* bare cubic TaN(100), distorted, reaction RuCpEt(CO)2 → C9H9O2Ru* + H* (by C-H scission, with the H going to the surface's N; RuCpEt(CO)2 = dicarbonyl(cyclopentadienyl)(ethyl)ruthenium), 1.54 nm² cell: r2SCAN+rVV10 (remark: a structure isn't fully relaxed; the ideal slab's distortion is peculiar to this cell) Bader charge of the reacting Ta atom at the transition state 2.04 e, Bader charge of the reacting N atom at the transition state -1.69 e, Bader charge of the reacting C atom at the transition state -0.39 e, Bader charge of the reacting H atom at the transition state 0.34 e